First-principles data

## amorphous Si3N4 with 4.3 NH2 and 4.3 NH per nm², surface N atom (bonded to H and 2 Si; donating an H bond to N; 2.2 Å below the surface's top heavy atom; one of 5 alike)
PBEsol ΔSCF on r2SCAN+rVV10 geometries results
remark: its lab check passed, but had no case like this; one small patch, and a learned potential made the glass; the surface is metastable, as it has a lower form
N 1s binding energy (referenced to the vacuum level, calibrated to one measured line): 401.47 eV
XPS chemical shift of N 1s from the substrate component: 0.30 eV

## α-cristobalite SiO2(101) with 4.9 single silanols per nm², N atom (in C7H19HfN2O; bonded to 2 C and Hf; one of 2 alike) of the adsorbed product of the step O-Hf(NEtMe)3* + MeOH → O-Hf(NEtMe)2(OMe)* + HNEtMe (earlier: Hf(NEtMe)4 binds at O-H and loses NEtMe as HNEtMe), coverage 0.61 per nm²
HSE06 ΔSCF on r2SCAN+rVV10 geometries results
remark: its lab check passed, but had no case like this; the product may have lower forms
N 1s BE (vs. E$_{vac}$ of the adsorbate-free surface, one-point calibration to experiment): 402.67 eV

## HfO$_{2}$ (amorphous, 6.7 surface OH per nm²), N atom (in C6H18HfN3; bonded to 2 C and Hf; accepting an H bond from O; one of 2 alike) of the adsorbed product of the step O-H* + Hf(NMe2)4 → O-Hf(NMe2)3* + HNMe2, coverage 0.84 per nm²
PBEsol ΔSCF on r2SCAN+rVV10 geometries results
remark: its lab check passed, but had no case like this; one small patch, and a learned potential made the glass; the product may have lower forms
N 1s BE (vs. E$_{vac}$ of the adsorbate-free surface, one-point calibration to experiment): 402.24 eV

## bare Si(100) in the p(2×2) buckled-dimer reconstruction, N atom (bonded to 3 Si, and to Si of the surface) of intact adsorbed trisilylamine, coverage 0.85 per nm²
PBEsol ΔSCF on r2SCAN+rVV10 geometries results
remark: its lab check passed, but had no case like this; at best metastable, as a reacted form is lower
N 1s BE (vs. E$_{vac}$ of the adsorbate-free surface, one-point calibration to experiment): 404.16 eV